## LiMgH₃ in C2/m
DFT-r2SCAN results
atomic volume: 10.2 Å^3/atom

## Ba4C3O2 in P-1
the learned potential PET-MAD, at its own relaxed structure and not DFT's results
mean atomic volume of the MLFF-optimized structure: 21.62 Å^3/atom
E_f (MLIP energies, MLIP-relaxed geometries): -1.274 eV atom⁻¹
energy relative to competing phases from a machine-learning potential at its own optimized geometries: 61 meV atom⁻¹

## La₂Mg₃N₄ in P6₃/mmc
PET-MAD, harmonic, on a structure that the potential relaxed and DFT didn't results
MLIP-predicted lowest ω_opt(Γ) (< 0 if imaginary): 44 1/cm
highest Γ-point phonon frequency without LO-TO splitting (machine-learning potential): 674 1/cm
phonon ω_min over cell-doubling q (ML potential, < 0 if imaginary): 27 1/cm
imaginary soft-mode frequency from an ML potential (most negative value, 0 if none): 0 1/cm
highest phonon frequency from a machine-learned interatomic potential: 674 1/cm
⟨ω_ph⟩ (ML potential): 292 1/cm

## Zr₃O₂ in P6₁22
DFT-r2SCAN results
D_calc: 6.75 g/cm³
energy relative to the most stable decomposition products: 49 meV atom⁻¹
cohesive energy per atom: 6.86 eV atom⁻¹
Fermi-level density of states: 0.43 per eV per atom

## K4Pt5I6Cl12 in P-1
DFT-HSE06 results
calculated smallest valence-to-conduction band separation at the same k-point: 1.98 eV
calculated band gap including spin-orbit coupling: 1.83 eV

## BaZrO2 in P4mm
DFT-r2SCAN results
largest atomic magnetic moment: 0.12 Bohr magnetons
saturation magnetization: 0.00 T
magnitude of the spin polarisation P at the Fermi energy: 10 %
FM stabilisation energy against the most favourable competing order: 233 meV per magnetic atom

## Mg₂V₂Rh₅Al in R3̄m
DFT-r2SCAN results
shear elastic modulus: 65 GPa
Young's modulus of elasticity: 174 GPa

## CsInTe₂ in C2/c
DFT-HSE06 results
calculated energy band gap: 2.31 eV
observed: CsInTe2 (I4/mcm): band gap 2.16 eV

## GeSi₂N₄ in P3̄m1
r²SCAN+rVV10 results
net magnetic moment μ: 0.00 μB per atom

## Al2VO4 in R-3m
DFT-r2SCAN results
shear elastic modulus: 51 GPa
Young's modulus of elasticity: 127 GPa

## NbCu₄ in I4/m
DFT-r2SCAN results
D_calc: 8.99 g/cm³
energy relative to the most stable decomposition products: 132 meV atom⁻¹
cohesive energy per atom: 4.28 eV atom⁻¹
Fermi-level density of states: 0.63 per eV per atom

## Lu2VMnC3 in Cm
DFT-r2SCAN results
shear elastic modulus: 108 GPa
Young's modulus of elasticity: 258 GPa

## NaCaNi2Ti8N12 in C2/m
DFT-r2SCAN results
atomic volume: 10.7 Å^3/atom

## KNa2Sc2TiSe6 in P31m
DFT-r2SCAN results
D_calc: 4.12 g/cm³
energy relative to the most stable decomposition products: 10 meV atom⁻¹
cohesive energy per atom: 4.28 eV atom⁻¹

## Al₃NbO₆ in P1
DFT-r2SCAN results
atomic volume: 10.0 Å^3/atom

## Ta4Si in P-1
DFT-r2SCAN results
calculated energy band gap: 0.00 eV

## FeIn2AlO6 in P-6m2
r²SCAN+U results
E_f: -2.22 eV atom⁻¹

## Tm2S3 in Pnma
DFT-r2SCAN results
remark: 4f moments left out
net magnetic moment μ: 0.00 μB per atom

## beta-C₃N₄
r²SCAN+rVV10 results
E_f: 0.43 eV atom⁻¹

## Zr2CoSi in P21/m, no spin
DFT-r2SCAN results
D_calc: 6.46 g/cm³
cohesive energy per atom: 5.80 eV atom⁻¹
Fermi-level density of states: 0.934 per eV per atom

## Ge₂S₄F in C2/c
r²SCAN+rVV10 results
calculated energy band gap: 2.86 eV

## Tl₇InO₁₂ in R3̄
HSE06 with spin-orbit coupling results
E_g,dir − E_g (HSE06+SOC): 0.04 eV
HSE06 band gap reduction due to spin-orbit coupling: 0.02 eV

## Ba₂IrO₅ in Pnma
DFT-r2SCAN results
D_calc: 7.53 g/cm³
energy relative to the most stable decomposition products: -19 meV atom⁻¹
cohesive energy per atom: 5.24 eV atom⁻¹

## Na₂TeI₆ in P3̄1c
diffusion Monte Carlo on cohesion (with LDA's fixed nodes) results
DMC atomization energy per atom: 2.12 eV atom⁻¹

## Cu₁₂ZrV₄Se₁₆ in I4̄3m
DFT-r2SCAN results
E_f: -0.52 eV atom⁻¹

## Ti₂MnFeRuCu in P4/mmm
DFT-r2SCAN results
E_f: -0.28 eV atom⁻¹

## Al₂GeSb₂ in P4̄2m
r²SCAN+rVV10 results
calculated energy band gap: 0.14 eV

## Li₂RuWO₆ in R3
r²SCAN+U results
net magnetic moment μ: 0.20 μB per atom

## V₃Mn₃C in Fd3̄m, (110) surface
DFT-r2SCAN results
surface energy: 2.48 J m⁻²

## Nb₃N₄ in Cmcm
DFT-r2SCAN results
atomic volume: 10.9 Å^3/atom

## PtAu₂ZrO₅ in Pm
DFT-r2SCAN results
E_f: -1.39 eV atom⁻¹

## Zr₉B₁₀N₄ in P6̄m2
DFT-r2SCAN results
shear elastic modulus: 206.9 GPa
Young's modulus of elasticity: 486 GPa